With harmonic transition-state theory on rev-vdW-DF2, we obtain for the reaction Ru(dmpd)2* → Ru(CH3C(CH)CHC(CH2)CH3)(dmpd)* + H* on Ru(0001) precovered with 1.3 dmpd per nm² (1.59 nm² cell, dmpd: 2,4-dimethylpentadienyl) (remark: this method missed its lab check on clean surfaces' barriers; any barrier to entering the layer is left out; may be too fast, as any rise to the separated fragments isn't counted) a log10(reaction probability per collision from the gas) at 300 °C, site blocking by the layer ignored of 0.0. Calculations on CH3OH* dissociation to CH3O* + H* on Cl/Mo(110) with 8.9 Cl atoms/nm² (slab cell with a surface area of 1.12 nm²) with harmonic transition-state theory on RPBE//rev-vdW-DF2 yield a log10(reaction probability per collision from the gas) at 300 °C, site blocking by the layer ignored of -18.2. Calculations on the reaction Ru(acac)2(CO)2* → Ru(acac)2(CO)* + CO* on Al-terminated RuAl(100) precovered with 11.2 H per nm² (1.61 nm² cell, acac: acetylacetonate) with harmonic transition-state theory on optB88-vdW//rev-vdW-DF2 (remark: the same calculation in rev-vdW-DF2 missed its lab check on clean surfaces' barriers; any barrier to entering the layer is left out; may be too fast, as any rise to the separated fragments isn't counted) yield a log10(reaction probability per collision from the gas) at 300 °C, site blocking by the layer ignored of 0.0. Calculations on the reaction Rh(acac)(cod)* → Rh(cyclo[CH2CH2CHCHCH2CHCHCH])(acac)* + H* on Rh(111) precovered with 23.5 B per nm² (1.57 nm² cell, acac: acetylacetonate, cod: 1,5-cyclooctadiene) with harmonic transition-state theory on rev-vdW-DF2 (remark: this method missed its lab check on clean surfaces' barriers; the layer has a lower arrangement that the search missed; the surface itself rearranges; the search may have missed a lower arrangement of the layer; may be too fast, as any rise to the separated fragments isn't counted) yield a base-10 logarithm of the reactive sticking coefficient at 300 °C of 0.0. Calculations on the reaction Ni(iPr-dad)2* → Ni(CH3CH(CH3)NCHCHNC(CH3)CH3)(iPr-dad)* + H* on Al/Ni-terminated NiAl(110) precovered with 0.6 iPr-dad per nm² (1.64 nm² cell, iPr-dad: 1,4-diisopropyl-1,4-diazabutadiene) with harmonic transition-state theory on rev-vdW-DF2 (remark: this method missed its lab check on clean surfaces' barriers; any barrier to entering the layer is left out; may be too fast, as any rise to the separated fragments isn't counted) yield a log10(reaction probability per collision from the gas) at 300 °C, site blocking by the layer ignored of -2.2. Calculations on the reaction H2O2* → OOH* + H* on Ir(111) precovered with 1.9 (MeCp) per nm² (1.61 nm² cell) with harmonic transition-state theory on optB88-vdW//rev-vdW-DF2 (remark: the same calculation in rev-vdW-DF2 missed its lab check on clean surfaces' barriers; any barrier to entering the layer is left out) yield a log10(reaction probability per collision from the gas) at 300 °C, site blocking by the layer ignored of -0.1. With harmonic transition-state theory on RPBE//rev-vdW-DF2, we obtain for Al(CH3)3* → Al(CH3)2* + CH3* on Al/Rh-terminated RhAl(110) with 15.8 Rh/nm² preadsorbed (slab cell with a surface area of 1.01 nm²) (remark: only an estimate, as no saddle converged; further bonds break past the saddle) a base-10 logarithm of the reactive sticking coefficient at 300 °C of 0.0. Calculations on the reaction MoI4* → MoI3* + I* on Si-terminated tetragonal MoSi2(112) precovered with 6.5 CH3 per nm² (1.24 nm² cell) with harmonic transition-state theory on RPBE//rev-vdW-DF2 (remark: the layer has a lower arrangement that the search missed; the barrier may be far too high, as the path may not begin at the reactant's lowest pose; the surface itself rearranges; the layer rearranges into a higher form than its reference, and a lower one may exist; close to its periodic image, so may depend on the cell's size; may include a further rebuilding of the surface; getting through the layer probably has a higher barrier; may be too fast, as any rise to the separated fragments isn't counted) yield a log10(reaction probability per collision from the gas) at 300 °C, site blocking by the layer ignored of -40.5. Calculations on dissociation of adsorbed MoI4 into MoI3* and I* on Si-terminated Mo3Si(110) bearing 3.7 N(CH3)2 per nm² (slab cell with a surface area of 1.35 nm²) with harmonic transition-state theory on rev-vdW-DF2 (remark: this method missed its lab check on clean surfaces' barriers; the barrier may be too high, as the path starts above the reactants' lowest state; the layer rearranges into a higher form than its reference, and a lower one may exist; the search may have missed a lower arrangement of the layer; any barrier to entering the layer is left out; may be too fast, as any rise to the separated fragments isn't counted) yield a log10(reaction probability per collision from the gas) at 300 °C, site blocking by the layer ignored of -1.7.